Computed values

* fcc copper, substitutional aluminum impurity (AlCu): RPBE (remark: the same calculation in PBEsol missed its lab check) V_rel 2.3 Å³, slope of the defect formation energy versus biaxial strain in the (111) plane (tensile positive) -24 meV/%, ∂E_form/∂ε for [100] uniaxial loading with free lateral relaxation, tensile strain positive -3 meV/%
* wurtzite AlN (P63mc), Mn on Al's site, in its lowest form at each charge: r2SCAN (remark: not checked against measurements) relaxation volume of the defect with charge 0 2.7 Å³, biaxial strain coefficient of the formation energy, (001) plane, tensile strain positive, charge state q = 0 -120 meV/%, dE_f/dε (uniaxial stress ∥ [100], tensile ε > 0, q = 0) -43 meV/%
* CoSi (P213), Ru on Si's site: r2SCAN (remark: it's magnetic in only some functionals) relaxation volume in a 216-site supercell 6.8 Å³, separation between the defect atom and its nearest Co neighbour 2.45 Å, off-center displacement of the Ru defect atom 0.06 Å, Bader charge of the Ru defect atom -0.22 e, m_loc(Ru defect), sign relative to the total moment of the cell 1.03 Bohr magnetons
* α-quartz silicon dioxide (P3221), lead substituting for silicon (PbSi), most stable geometry for each charge state: HSE06 (remark: not checked against measurements) relaxation volume of the defect with charge 0 14.7 Å³, biaxial strain coefficient of the formation energy, (001) plane, tensile strain positive, charge state q = 0 -56 meV/%, lowest slope of formation energy vs. tensile strain among defect orientations, uniaxial stress along [100], charge 0 -43 meV/%, rate of change of the formation energy with uniaxial-stress tensile strain along [100], q = 0, highest value over orientations 7 meV/%
* Ni5Al3 (Cmmm), aluminum on the nickel site (AlNi), the 4h Ni site, with the a axis shorter than b: r2SCAN relaxation volume in a 192-site supercell 6.3 Å³, separation between the defect atom and its nearest Ni neighbour 2.47 Å, off-center displacement of the Al defect atom 0.15 Å
* diamond cubic Si (Fd-3m), interstitial Ru, in its lowest form at each charge: HSE06 defect relaxation volume in charge state -1 at EF = E_VBM -0.3 Å³, relaxation volume at charge -1, Fermi level at the bottom of the conduction band 2.6 Å³, dE_f/dε_∥ ((001) biaxial strain, tension positive, charge state -1, EF = E_VBM) 2 meV/%, dE_f/dε (uniaxial stress ∥ [110], tensile ε > 0, q = -1, EF = E_VBM) 1 meV/%
* beta-Ga2O3 (C2/m), interstitial C, in its lowest form at each charge: r2SCAN (remark: not checked against measurements) relaxation volume of the defect with charge 0 13.3 Å³, biaxial strain coefficient of the formation energy, (001) plane, tensile strain positive, charge state q = 0 -187 meV/%, dE_f/dε (uniaxial stress ∥ [100], tensile ε > 0, q = 0) -28 meV/%
* B2 ruthenium aluminide (Pm-3m), niobium substituting for aluminum (NbAl): RPBE (remark: not checked against measurements) V_rel 5.1 Å³, slope of the defect formation energy versus biaxial strain in the (001) plane (tensile positive) -65 meV/%, ∂E_form/∂ε for [100] uniaxial loading with free lateral relaxation, tensile strain positive -22 meV/%
* baddeleyite-type hafnium dioxide, arsenic substituting for hafnium (AsHf), most stable geometry for each charge state: DD-r²SCAN (remark: not checked against measurements) defect relaxation volume in charge state -1 at EF = E_VBM 8.1 Å³, relaxation volume at charge -1, Fermi level at the bottom of the conduction band 6.8 Å³, dE_f/dε_∥ ((001) biaxial strain, tension positive, charge state -1, EF = E_VBM) -88 meV/%, dE_f/dε (uniaxial stress ∥ [100], tensile ε > 0, q = -1, EF = E_VBM) -107 meV/%
* dititanium nitride (P42/mnm), carbon interstitial defect (C_i), alternative low-energy site, C coordinated by 6 Ti, 1.78 Å from the nearest ideal Ti position: r2SCAN (remark: rough, from a coarse k-mesh) V_rel 3.5 Å³
* Si2N2O (Cmc21), O on N's site next to a vacancy of N, in its lowest form at each charge: DD-r²SCAN (remark: not checked against measurements) defect relaxation volume in charge state -2 at EF = E_VBM 7.4 Å³, relaxation volume at charge -2, Fermi level at the bottom of the conduction band -12.8 Å³, dE_f/dε_∥ ((001) biaxial strain, tension positive, charge state -2, EF = E_VBM) -118 meV/%, dE_f/dε (uniaxial stress ∥ [100], tensile ε > 0, q = -2, EF = E_VBM) -29 meV/%
* zinc-blende Si0.5Ge0.5, rhodium substituting for silicon (RhSi), ordered alloy, lowest-energy configuration for each charge state: DD-r²SCAN (remark: the same atoms are lower as another defect; not checked against measurements) relaxation volume of the defect with charge 0 -1.1 Å³, minimum dE_f/dε over defect orientations for biaxial tensile strain in the (001) plane, charge state 0 -32 meV/%, maximum dE_f/dε over defect orientations for biaxial tensile strain in the (001) plane, charge state 0 28 meV/%, lowest slope of formation energy vs. tensile strain among defect orientations, uniaxial stress along [110], charge 0 -61 meV/%, rate of change of the formation energy with uniaxial-stress tensile strain along [110], q = 0, highest value over orientations 30 meV/%
* bixbyite In2O3 (Ia-3), interstitial Cu, in the lowest form on its migration path: PBEsol (remark: a rival form or path lies close; not checked against measurements) defect relaxation volume in charge state +2 at EF = E_VBM 8.8 Å³, relaxation volume at charge +2, Fermi level at the bottom of the conduction band 19.5 Å³
* 4H-SiC (P63mc), Ti on Si's site, in its lowest form at each charge: HSE06 (remark: not checked against measurements) defect relaxation volume in charge state -1 at EF = E_VBM 7.5 Å³, relaxation volume at charge -1, Fermi level at the bottom of the conduction band 7.1 Å³, dE_f/dε_∥ ((001) biaxial strain, tension positive, charge state -1, EF = E_VBM) -209 meV/%, rate of change of the formation energy with uniaxial-stress tensile strain along [100], q = -1, Fermi energy at the valence band edge, lowest value over orientations -91 meV/%, strain coefficient of the formation energy (tension positive) for uniaxial loading along [100] with free lateral relaxation, most positive over orientations, charge -1, Fermi level at EV -65 meV/%
* tungsten (Im-3m), lattice vacancy (VW): r2SCAN relaxation volume in a 216-site supercell -6.0 Å³, shortest vacancy–W distance 2.72 Å
* rock-salt magnesia, gallium substituting for magnesium (GaMg), most stable geometry for each charge state: DD-r²SCAN (remark: not checked against measurements) defect relaxation volume in charge state +1 at EF = E_VBM -0.8 Å³, relaxation volume at charge +1, Fermi level at the bottom of the conduction band 9.6 Å³, dE_f/dε_∥ ((001) biaxial strain, tension positive, charge state +1, EF = E_VBM) 13 meV/%, dE_f/dε (uniaxial stress ∥ [110], tensile ε > 0, q = +1, EF = E_VBM) 6 meV/%